Calculated properties

| compound | space group | system | method | remark | γ<sub>surf</sub> [J/m²] | measured |
|---|---|---|---|---|---|---|
| orthorhombic Cs<sub>7</sub>O<sub>2</sub>I<sub>3</sub> | Cmmm, #65 | (010) slab | r2SCAN+rVV10 | - | 0.10 | - |
| monoclinic MoLiOCl<sub>2</sub>F<sub>3</sub> | C2/m, #12 | (001) slab | r2SCAN+rVV10 | - | 0.08 | - |
| hexagonal BiSnPt<sub>2</sub> | P-6m2, #187 | (20-21) slab | r²SCAN | - | 0.90 | - |
| hexagonal Ti<sub>5</sub>GeN<sub>4</sub> | P6<sub>3</sub>/mmc, #194 | (0001) slab | r²SCAN | - | 2.25 | - |
| delta-WC | - | (30-31) slab | r²SCAN | - | 4.00 | WC (P-6m2): mean surface energy = 2.8 J/m² |
| CuPt-ordered GaAlAs2 | R3m | (01-18) surface | r²SCAN | - | 0.79 | - |
| tetragonal Be<sub>2</sub>Fe<sub>3</sub>Si<sub>3</sub> | P4/mmm, #123 | (110) slab, no spin | PBEsol | - | 2.11 | - |
| Cs2PaUO6 | Fm-3m | (100) surface | r²SCAN | - | 0.74 | - |
| trigonal Mg<sub>2</sub>CaP<sub>2</sub> | P-3m1, #164 | (0001) slab | r²SCAN | - | 0.77 | - |
| monoclinic Sb<sub>2</sub>O<sub>2</sub>ClF | Pc, #7 | (010) slab | r2SCAN+rVV10 | - | 0.34 | - |
| tetragonal Au<sub>2</sub>MgO<sub>4</sub> | I4<sub>1</sub>, #80 | (121) slab | r²SCAN | may be polar | 1.33 | - |
| monoclinic ZrHf<sub>5</sub>N<sub>4</sub> | C2/m, #12 | (401) slab | r²SCAN | - | 2.20 | - |
| tetragonal Ag<sub>3</sub>Sc | I4/mmm, #139 | (112) slab | r²SCAN | - | 1.16 | - |
| rhombohedral CaTiB<sub>2</sub>O<sub>6</sub> | R-3, #148 | (2-1-16) slab | r²SCAN | - | 0.92 | - |
| monoclinic Sn<sub>2</sub>AgSb<sub>3</sub> | Cc, #9 | (010) slab | r2SCAN+rVV10 | - | 0.59 | - |
| orthorhombic ZrSc<sub>2</sub> | Cmcm, #63 | (311) slab | r²SCAN | - | 1.39 | - |
| cubic Sc<sub>3</sub>O<sub>4</sub> | Fd-3m, #227 | (111) slab | PBEsol | perhaps lowered by a distortion | 1.13 | - |
| orthorhombic NiTiP | Pnma, #62 | (013) slab, no spin | r²SCAN | - | 2.03 | - |
| hexagonal GaZn<sub>2</sub>O<sub>2</sub>N | P6<sub>3</sub>mc, #186 | (20-21) slab | r²SCAN | may be polar | 1.60 | - |
| stannite SnZnAg<sub>2</sub>S<sub>4</sub> | - | (110) slab | r²SCAN | - | 0.47 | - |
| monoclinic PoSe<sub>3</sub> | P2<sub>1</sub>/m, #11 | (001) slab | r2SCAN+rVV10 | perhaps lowered by a distortion | 0.19 | - |
| rhombohedral KGaAl2SnP4(11-23) surface | R3m | - | r2SCAN+rVV10 | may be polar | 1.04 | - |
| cubic Os<sub>4</sub>ThSb<sub>12</sub> | Im-3, #204 | (110) slab | r²SCAN | may be polar | 1.20 | - |
| rhombohedral Zn<sub>12</sub>Cu<sub>3</sub>Ca<sub>2</sub>Li<sub>2</sub> | R-3m, #166 | (10-14) slab | r²SCAN | - | 1.18 | - |